Computed values

r2SCAN meta-GGA predicts that the Ge_Al defect in AlSc2Si2 [P4/mbm, #127] (substitution level 1/6) has a lattice constant a of 6.595 Å, a lattice constant c of 3.989 Å, a mean distance from the doped site to its 4 nearest neighbours of 2.659 Å and a change in volume per atom of 0.120 %. HSE12s predicts that a (11-20)-oriented Co2NiPd2 surface [R3m, #160] (6.5 Å thick layer) has a calculated band gap of 0.00 eV.